## ThRh(210) surface (#221)
r2SCAN+rVV10 results
remark: perhaps lowered by a distortion
surface energy: 1.30 J/m²

## GaAs:Cd ([Cd] = 10^17.5 cm⁻³, growth temperature 675 °C, anion share 0.4)
HSE (33% exact exchange) defect energies in mass action results
log10 of the holes per cm³: 17.42
supersaturation: -0.351 eV

## CsRh2S2 (#139)
PBE results
magnetic moment: 0.00 μB per atom

## K2Mg2Te3 (#119)
HSE06 results
calculated band gap: 2.56 eV

## NaBaH3 (#62)
r2SCAN results
formation energy: -0.47 eV per atom

## FeSi-type PdAl
r2SCAN results
magnetic moment: 0.00 μB per atom

## aragonite-type PbCO3
DD-r2SCANH with spin-orbit coupling results
calculated band gap: 5.44 eV
expt.: band gap 4.4 eV

## YH3 (P63/mmc)
r2SCAN+rVV10 results
density: 4.00 g/cm³
energy above competing phases: 9 meV/atom
cohesive energy: 3.57 eV/atom
states at Fermi level: 0.02 per eV per atom
expt.: YH3 (hexagonal, P-3c1): density 3.946 g/cm³

## LuSeCl (Pmmn)
r2SCAN+rVV10 results
volume: 27.0 Å³ per atom

## TiGeSb(113) surface (#129)
r2SCAN results
work function: 4.59 eV

## Rh3Ta (L12, Ta richness 0.1)
VASP (PBEsol) results
share of the leading facets: 40.8 %
mean work function: 4.83 eV
spread of the work function: 327 meV

## TiPt2Au(001) surface (#129), same facet, different termination
r2SCAN results
surface energy: 1.83 J/m²

## BaNiC(100) surface (#62)
r2SCAN results
work function: 1.31 eV

## SrCa2Bi2 (#164)
HSE06 results
calculated band gap: 1.40 eV

## Ti4Nb3Al9 (#123)
r2SCAN results
magnetic moment: 0.00 μB per atom

## AgGaSnS4 (#82)
HSE06 results
calculated band gap: 2.51 eV

## Cu2O:Mg ([Mg] = 10^19.6 cm⁻³, growth temperature 600 °C, anion share 0.65)
VASP (PBEsol) results
acceptor level: 0.145 eV

## YMgCu4 (#216)
r2SCAN results
density: 6.62 g/cm³
energy above competing phases: -39 meV/atom
states at Fermi level: 0.39 per eV per atom

## WS2, doped with 10^20.55 cm⁻³ Ta, grown at 1100 °C with anion share 0.3
Our DFT code (r2SCAN) results
remark: in holes, at the solubility limit
log10 of the doping limit per cm³: 20.82

## BaCaSiSeS3 (Pnma)
r2SCAN results
formation energy: -1.77 eV per atom

## BaInSnH (#156)
r2SCAN+rVV10 results
formation energy: -0.61 eV per atom

## CdP2H6I2 (#14)
r2SCAN+rVV10 results
magnetic moment: 0.00 μB per atom

## Ca2SmNi2 (#12)
r2SCAN results
volume: 25.4 Å³ per atom

## Cu with 0.225% Ti, 30 nm grains and Σ5(310) boundaries
PBE activation and segregation energies in a Korhonen-type stress, solute and void model results
log10 of the lifetime in hours: 3.03

## InAs at −2% strain
VASP (mBJ) results
radiative coefficient B: 0.407 10⁻¹⁰ cm³/s
log10 of the direct electron Auger coefficient Cn: -27.80 cm⁶/s
height of the lowest X or L valley: 0.951 eV

## SmAlO3 (Pnma), (012) surface
r2SCAN results
surface energy: 1.76 J/m²

## NV⁻ centre (cap: 3 × Sn) in (−2, −2, +2)%-strained 3C-SiC
ΔSCF r2SCAN results
zero-phonon line: 1.025 eV

## 10 um 3C-C with 5E15/cm3 doping
PBE electron-phonon scattering with PBE bands corrected to HSE06, in an energy-diffusion equation results
electrons' drift velocity at breakdown: 1.77 10⁷ cm/s

## CuAlTe2 (#65)
r2SCAN results
energy above competing phases: 60 meV/atom

## RbBr2F (P-6m2)
r2SCAN results
volume: 35.5 Å³ per atom

## ordered TcAlGe0.5Si0.5 (#7)
r2SCAN results
volume: 13.7 Å³ per atom

## BAs, doped with 10^18 cm⁻³ Be, grown at 900 °C with anion share 1
Our DFT code (r2SCAN) results
log10 of the holes per cm³: 17.86
acceptor level: 0.0464 eV
log10 of the solubility per cm³: 19.52
supersaturation: -0.633 eV